Q: What does HSE06 + spin-orbit coupling give for negative charge carriers (e⁻) in BiMgO(AsO₄) (P-1)?
A: The highest power factor over relaxation time (300 K) is 13 ×10¹⁰ W/(m K² s), the highest power factor over relaxation time (600 K) is 24 ×10¹⁰ W/(m K² s) and the highest power factor over relaxation time (900 K) is 27 ×10¹⁰ W/(m K² s).

Task: estimate the HSE06 + spin-orbit coupling result for negative charge carriers (e⁻) in calcium nitride fluoride (Ca₂NF) (Fd-3m).
Answer: highest power factor over relaxation time (with a coefficient of at least 100 microvolt per K, 900 K) 14 ×10¹⁰ W/(m K² s)

Q: What does r²SCAN + spin-orbit coupling give for positive charge carriers (holes) in carborundum (SiC) (P3m1)?
A: The highest power factor over relaxation time (300 K) is 14 ×10¹⁰ W/(m K² s), the highest power factor over relaxation time (600 K) is 37 ×10¹⁰ W/(m K² s) and the highest power factor over relaxation time (900 K) is 66 ×10¹⁰ W/(m K² s).

Task: estimate the HSE06 + spin-orbit coupling result for electrons in Cu4CdZnSn2S8 (P-42m).
Answer: highest power factor over relaxation time (with a coefficient of at least 100 microvolt per K, 600 K) 4.3 ×10¹⁰ W/(m K² s) and highest power factor over relaxation time (with a coefficient of at least 100 microvolt per K, 900 K) 8.9 ×10¹⁰ W/(m K² s)

Q: What does HSE06 + spin-orbit coupling give for positive charge carriers (holes) in ordered Sr₀.₇₅Ca₀.₂₅O (Cmmm)?
A: The highest power factor over relaxation time (300 K) is 39 ×10¹⁰ W/(m K² s), the highest power factor over relaxation time (600 K) is 94 ×10¹⁰ W/(m K² s) and the highest power factor over relaxation time (900 K) is 120 ×10¹⁰ W/(m K² s).

Task: estimate the r²SCAN + spin-orbit coupling result for negative charge carriers (e⁻) in MgGa₂TeO₆ (C2/c).
Answer: highest power factor over relaxation time (300 K) 6.7 ×10¹⁰ W/(m K² s), highest power factor over relaxation time (600 K) 16 ×10¹⁰ W/(m K² s) and highest power factor over relaxation time (900 K) 24 ×10¹⁰ W/(m K² s)

Q: What does r²SCAN + spin-orbit coupling give for positive charge carriers (holes) in E-phase TiNiSi (remark: The undoped crystal's own electrons and holes change the coefficient by 10 μV/K or more up to 10²¹ per cm³ at 300 K, up to 10²¹ at 600 K and up to 10²¹ at 900 K, and the second set's often at heavier doping and lower temperature too. Those values, of which some even have their sign reversed, hang on the overlap, and on giving electrons and holes the same relaxation time. HSE06 gives these bands no gap)?
A: The highest power factor over relaxation time (300 K) is 7.1 ×10¹⁰ W/(m K² s), the highest power factor over relaxation time (600 K) is 3.6 ×10¹⁰ W/(m K² s) and the highest power factor over relaxation time (900 K) is 0.23 ×10¹⁰ W/(m K² s).

Q: What does r²SCAN + spin-orbit coupling give for holes in Cu2ZnSnSe3S (P1) (remark: The undoped crystal's own electrons and holes change the coefficient by 10 μV/K or more up to 10¹⁸ per cm³ at 300 K, up to 10¹⁹ at 600 K and up to 10²⁰ at 900 K, and the second set's often at heavier doping and lower temperature too. Those values, of which some even have their sign reversed, hang on the gap, and on giving electrons and holes the same relaxation time. r2SCAN usually makes a gap too narrow. HSE06 gives these bands a gap of 0.86 eV)?
A: The highest power factor over relaxation time (300 K) is 15 ×10¹⁰ W/(m K² s), the highest power factor over relaxation time (600 K) is 43 ×10¹⁰ W/(m K² s) and the highest power factor over relaxation time (900 K) is 69 ×10¹⁰ W/(m K² s).

Q: What does r²SCAN + spin-orbit coupling give for holes in SrGa2Sb2O7 (R32)?
A: The highest power factor over relaxation time (300 K) is 18 ×10¹⁰ W/(m K² s), the highest power factor over relaxation time (600 K) is 27 ×10¹⁰ W/(m K² s) and the highest power factor over relaxation time (900 K) is 28 ×10¹⁰ W/(m K² s).

Q: What does r²SCAN + spin-orbit coupling give for electrons in YPtSb (F-43m) (remark: The undoped crystal's own electrons and holes change the coefficient by 10 μV/K or more up to 10¹⁸ per cm³ at 600 K and up to 10¹⁹ at 900 K, and the second set's often at heavier doping and lower temperature too. Those values, of which some even have their sign reversed, hang on the gap, and on giving electrons and holes the same relaxation time. HSE06 gives these bands a gap of 0.58 eV)?
A: The highest power factor over relaxation time (with a coefficient of at least 100 microvolt per K, 300 K) is 22 ×10¹⁰ W/(m K² s).

Task: estimate the r²SCAN + spin-orbit coupling result for negative charge carriers (e⁻) in ilmenite-type zinc metasilicate.
Answer: highest power factor over relaxation time (300 K) 2.5 ×10¹⁰ W/(m K² s), highest power factor over relaxation time (600 K) 6.9 ×10¹⁰ W/(m K² s) and highest power factor over relaxation time (900 K) 12 ×10¹⁰ W/(m K² s)

Task: estimate the HSE06 + spin-orbit coupling result for holes in CaGe3S4 (Cmcm).
Answer: highest power factor over relaxation time (300 K) 2.5 ×10¹⁰ W/(m K² s), highest power factor over relaxation time (600 K) 11 ×10¹⁰ W/(m K² s) and highest power factor over relaxation time (900 K) 26 ×10¹⁰ W/(m K² s)

Q: What does HSE06 + spin-orbit coupling give for electrons in Sr2FeH6 (Fm-3m)?
A: The highest power factor over relaxation time (300 K) is 19 ×10¹⁰ W/(m K² s), the highest power factor over relaxation time (600 K) is 47 ×10¹⁰ W/(m K² s) and the highest power factor over relaxation time (900 K) is 66 ×10¹⁰ W/(m K² s).

Q: What does HSE06 + spin-orbit coupling give for electrons in Bi3SbS6 (P21/m)?
A: The highest power factor over relaxation time (300 K) is 5.6 ×10¹⁰ W/(m K² s), the highest power factor over relaxation time (600 K) is 10 ×10¹⁰ W/(m K² s) and the highest power factor over relaxation time (900 K) is 14 ×10¹⁰ W/(m K² s).

Task: estimate the r²SCAN + spin-orbit coupling result for holes in Mg2HfZrN4 (P2/m).
Answer: highest power factor over relaxation time (300 K) 18 ×10¹⁰ W/(m K² s), highest power factor over relaxation time (600 K) 48 ×10¹⁰ W/(m K² s) and highest power factor over relaxation time (900 K) 80 ×10¹⁰ W/(m K² s)

Q: What does r²SCAN + spin-orbit coupling give for positive charge carriers (holes) in BaSn₂O₃ (C2/c)?
A: The highest power factor over relaxation time (300 K) is 10 ×10¹⁰ W/(m K² s), the highest power factor over relaxation time (600 K) is 22 ×10¹⁰ W/(m K² s) and the highest power factor over relaxation time (900 K) is 35 ×10¹⁰ W/(m K² s).